DFT results

At the HSE06 hybrid DFT level, C on N's site next to interstitial H in BN in F-43m (charge -1, spin 1/2, about Cs symmetry, nucleus: N with 4 B at 1.54 to 1.58 Å, 3.65 Å from the atom with the most spin) (remark: this charge is never the stable one) shows a principal ¹⁴N hyperfine value (smallest in size) of 17.5 MHz, a principal ¹⁴N hyperfine value (middle in size) of 17.5 MHz, a principal ¹⁴N hyperfine value (largest in size) of 19.4 MHz and a core-polarization part of the isotropic ¹⁴N hyperfine coupling of -0.22 MHz.
According to r²SCAN-D4//ωB97X-D3(BJ), the gas-phase ion-pair formation e⁻ + Fe(dmbd)(CO)3 → Fe(CO)3⁻ + dmbd⁺ + e⁻ (dmbd: 2,3-dimethylbutadiene) (remark: not checked against measurements; the double hybrid and the other functionals disagree; a ground state's spin is unsure) has a thermochemical threshold energy at 0 K of 9.02 eV.
According to r²SCAN+rVV10, the band of the symmetric Si-C stretch of CH3 bonded to Si (one mode per cell) at the reacting site after the step SiMe3(NMe2) → SiMe3* + NMe2* on clean (111) surface of silver (supercell cross-section 1.2 nm²) (remark: the product may have lower forms) has a mean length of the stretching bonds of 1.891 Å and a Cartesian force constant between the bond's two atoms (along the bond) of 12.8 eV/Å².
According to r²SCAN on r²SCAN+rVV10 geometries, a surface O atom (bonded to Ru, and to Si of the adsorbate; 0.9 Å above the adsorbate-free surface's top heavy atom) beside intact adsorbed SiH2 on Ru(0001) with one hcp-bound O atom per four top-layer Ru atoms (2×2 periodicity) (coverage = 0.99/nm2) (remark: a bond of the surface opens) has a Bader charge of O (ground state) of -1.31 e and a Bader charge of O (with the core hole, counting its charge) of -0.85 e.
According to r²SCAN+rVV10, the etch step *Ga + *NH + HF(g) + HF(g) → *Ga-F + *NH-H + HF(g) (HF splitting its H-F bond over Ga and NH, with a second HF as the proton's relay) on NH2- and H-covered (10-10) face of GaN (one NH2 on each topmost gallium, one H on each topmost nitrogen) (supercell cross-section 0.99 nm²) has a highest occupied level of the slab (before the step, relative to vacuum) of -5.09 eV and a lowest unoccupied level of the slab (before the step, relative to vacuum) of -2.53 eV.
According to B3LYP-D4/C-PCM, the transition state in the aqueous cleavage of the Sn-O bond of Sn(CH3)(OH)2-OSn(OH)2CH3 (a cluster model of a tin-oxo resist) by acid hydrolysis with H3O⁺ (3 further explicit waters, etchant at 1 mol/L, hydrolysis; at this point: Sn-O breaks) has a Sn-O distance (bond to the leaving group) of 3.179 Å and a magnitude of the imaginary frequency of 42 cm-1.
At the LAK on r²SCAN geometries level, an O atom (of a hydroxyl; neighbours Ga at 1.90 Å (which has 4 O), In at 2.22 Å (6 O), In at 2.47 Å (6 O); H at 1.038 Å; 1.04 Å from the defect) at interstitial H (charge -1; as a hydroxyl; nearest metals Ga at 2.3 Å, Ga at 2.4 Å, In at 2.8 Å, In at 2.8 Å and Zn at 2.9 Å) in amorphous In-Ga-Zn-O (In:Ga:Zn = 1:1:2) (remark: such values missed their lab check; a learned potential made the glass; it may ionize in a larger cell; metals trap two of the electrons, and in HSE06 such forms are almost never as stable as charge +1; includes a lasting rearrangement of the glass) shows a quadrupole coupling C_Q of ¹⁷O of 4.02 MHz and a field-gradient asymmetry η of 0.39.
According to LAK on r²SCAN geometries, a Zn atom (bonded to 4 O at 1.93 to 2.09 Å) (the higher in coupling of 2 such) in amorphous Ga-Zn-O with Ga:Zn = 1:2 (no defects, quench #7) (remark: such values missed their lab check; a learned potential made the glass) has a quadrupole coupling C_Q of ⁶⁷Zn of 16.4 MHz.
At the r²SCAN with a full core hole level, an O atom (of a hydroxyl; neighbours Ga at 1.94 Å (which has 4 O), Zn at 2.11 Å (4 O), Zn at 2.14 Å (4 O); H at 0.974 Å; 0.97 Å from the defect) at interstitial H (charge +1; as a hydroxyl; nearest metals Ga at 2.4 Å, Zn at 2.5 Å, Zn at 2.6 Å, Ga at 2.8 Å and Ga at 3.1 Å) in amorphous Ga-Zn-O with Ga:Zn = 2:1 (remark: such values missed their lab check; a learned potential made the glass) shows a shift of the onset of the O K-edge absorption (relative to the same atom without the defect) of 2.30 eV and a shift of the centroid of the O K-edge absorption (relative to the same atom without the defect) of 0.68 eV.
At the r²SCAN on HSE06 geometries level, the P–Al complex (PSi–AlSi) in ZrSiO4 in I41/amd, #141 (charge +1, spin 1/2, about Cs symmetry, nucleus: O with 1 Al at 1.81 Å and 2 Zr at 2.23 to 2.34 Å, with the most spin) shows a quadrupole coupling eQVzz/h of ¹⁷O of -11.6 MHz and a net spin on the atom (in its Voronoi cell) of 0.699 electrons.
At the rev-vdW-DF2 level, the band of the Ti-Cl stretch of Cl bonded to Mo and Ti (one mode per cell) at the reacting site after the step TiCl2* → TiCl* + Cl* (earlier: TiCl4 dissociates at its bond to Cl, then the fragment gives Cl to the face) on clean (110) surface of molybdenum (supercell cross-section 1.1 nm²) (remark: the product may have lower forms) shows a mean length of the stretching bonds of 2.336 Å.
According to DD-PBE0 on HSE06 geometries, the vacancy–W complex (VO–WHf) in m-HfO2 (charge +2, spin 1, on the O site with 3 Hf at a mean 2.08 Å, about C1 symmetry, nucleus: W with 6 O at 1.93 to 2.23 Å, part of the defect and with the most spin) (remark: transition-metal guests' couplings missed their lab check; much of the isotropic part may be the PAW potential's error; the PAW potential made test molecules' isotropic parts too large; the orbital term is left out, and may be large; the isotropic part lacks core polarization) has an isotropic ¹⁸³W hyperfine coupling a of -71.5 MHz.